{"compound": "orthorhombic MnAl", "space_group": "Imma, #74", "system": "ISPIN = 1", "method": "PBEsol", "computed band gap Eg [eV]": 0.0}
{"compound": "orthorhombic MgHg2Zn3Te6", "space_group": "Pmm2, #25", "system": "under 2 GPa", "method": "HSE06", "computed band gap Eg [eV]": 1.5}
{"compound": "trigonal Sc2MnCo3", "space_group": "P-3m1, #164", "method": "rVV10+SOC", "computed band gap Eg [eV]": 0.0}
{"compound": "tetragonal Ti2Si", "space_group": "I4/mcm, #140", "system": "same cell size and shape as Ti2Ge", "method": "LDA (VWN)", "computed band gap Eg [eV]": 0.0}
{"compound": "tetragonal CaLi2SiTe4", "space_group": "I-42m, #121", "method": "HSE06", "computed band gap Eg [eV]": 1.1}
{"compound": "tetragonal AgCuHgSnTe4", "space_group": "I-4, #82", "system": "-1.5% uniaxial deformation along [100]", "method": "HSE06", "computed band gap Eg [eV]": 0.2}
{"compound": "monoclinic C6H14O5", "space_group": "C2, #5", "system": "under 3 GPa", "method": "LDA", "computed band gap Eg [eV]": 5.7}
{"compound": "orthorhombic B8P6SbAs", "space_group": "Amm2, #38", "method": "GW (G0W0@r2SCAN)", "computed band gap Eg [eV]": 1.8}
{"compound": "triclinic CuZn2P2O8", "space_group": "P-1, #2", "system": "-3.6% isotropic strain within the (100) plane", "method": "HSE06", "computed band gap Eg [eV]": 3.8}
{"compound": "PbO", "space_group": "Pnma", "method": "rev-vdW-DF2", "computed band gap Eg [eV]": 1.7, "lab value": "PbO (phase not stated): band gap = 2.0 eV (indirect)"}
{"compound": "tetragonal Cs2KMoBrCl5", "space_group": "I4mm, #107", "method": "BEEF-vdW", "computed band gap Eg [eV]": 1.9}
{"compound": "tetragonal CSe2", "space_group": "P42/mnm, #136", "system": "under 2 GPa", "method": "mBJ", "computed band gap Eg [eV]": 1.9}
{"compound": "monoclinic VSn3S5Se3", "space_group": "Cm, #8", "method": "HSE06", "computed band gap Eg [eV]": 0.6}
{"compound": "GeNb2C2Sn", "space_group": "I-4m2", "method": "HSE06", "computed band gap Eg [eV]": 0.0}
{"compound": "orthorhombic CrSiO3", "space_group": "Pmma, #51", "system": "parallel magnetic moments", "method": "SCAN0", "computed band gap Eg [eV]": 4.3}
{"compound": "trigonal Hf2Zr2SSe7", "space_group": "P3m1, #156", "method": "PBEsol0", "computed band gap Eg [eV]": 1.6}
{"compound": "orthorhombic Sr3CoN3", "space_group": "Cmcm, #63", "method": "HSE06", "computed band gap Eg [eV]": 1.4}
{"compound": "Fe3Si", "space_group": "Fm-3m", "system": "spins alternating (110) planes", "method": "MS1", "computed band gap Eg [eV]": 0.0, "lab value": "Fe3Si (Fm-3m): band gap = 0 eV (metallic, no gap)"}
{"compound": "C5H8O3S2", "space_group": "P21/c", "system": "at 1 GPa", "method": "r2SCAN-L", "computed band gap Eg [eV]": 3.0}
{"compound": "monoclinic InBNP", "space_group": "C2/m, #12", "method": "vdW-DF2", "computed band gap Eg [eV]": 1.0}
{"compound": "monoclinic Na6AsPS8", "space_group": "Pm, #6", "system": "-2% uniaxial deformation along [001]", "method": "vdW-DF-cx", "computed band gap Eg [eV]": 2.3}
{"compound": "rhombohedral Sc4RhAu2Ga", "space_group": "R-3m, #166", "method": "AM05", "computed band gap Eg [eV]": 0.0}
{"compound": "cubic TaB", "space_group": "Fm-3m, #225", "method": "TPSS", "computed band gap Eg [eV]": 0.0, "lab value": "TaB (Cmcm): band gap = 0 eV (a metal, no gap)"}
{"compound": "Ba3CaTe2Se2", "space_group": "Pm", "method": "HSE12s", "computed band gap Eg [eV]": 2.3}